Simulation summary

crystal & symmetry & method & result \\
\hline
BaLi₄N₂ & I4₁/amd, tetragonal & r2SCAN shifted to the HSE06 gap & ordinary-ray index of refraction at a wavelength of 589 nm 2.61; c-axis refractive index at 589 nm 3.20 \\
RbLiPuS3 & Cmcm & r2SCAN+rVV10 shifted to the HSE06 gap & index of refraction for a-polarized light (589 nm) 3.34; refractive index at 589 nm for light polarized along b 2.22; c-axis refractive index at 589 nm 3.22 \\
UScS₃ & Cmcm, orthorhombic & r2SCAN shifted to the HSE06 gap & index of refraction for a-polarized light (589 nm) 2.44; refractive index at 589 nm for light polarized along b 2.59; c-axis refractive index at 589 nm 2.80 \\
La3TiSe6 & Cmc21 & r2SCAN+rVV10 shifted to the HSE06 gap & index of refraction for a-polarized light (589 nm) 2.46; refractive index at 589 nm for light polarized along b 2.41; c-axis refractive index at 589 nm 2.39 \\
C6H2CdN2O4 & P21/c & r2SCAN+rVV10 shifted to the HSE06 gap & RI at 589 nm (vibration direction 36° from a) 1.71; refractive index at 589 nm for light polarized along b 1.91; n at 589 nm along the indicatrix axis 50° from the crystallographic c axis 1.97 \\
Tl2PuI2Br4 & Immm & r2SCAN+rVV10 shifted to the HSE06 gap & index of refraction for a-polarized light (589 nm) 2.25; refractive index at 589 nm for light polarized along b 2.33; c-axis refractive index at 589 nm 2.50 \\
Ga₂TeSeS & Cc, monoclinic & r2SCAN+rVV10 shifted to the HSE06 gap & RI at 589 nm (vibration direction 3° from a) 2.88; refractive index at 589 nm for light polarized along b 2.94; 589 nm index of refraction with vibration direction nearly normal to (001) 2.95 \\
PaCs₂I₅Cl & I4mm, tetragonal & r2SCAN+rVV10 shifted to the HSE06 gap & ordinary-ray index of refraction at a wavelength of 589 nm 1.88; c-axis refractive index at 589 nm 1.86 \\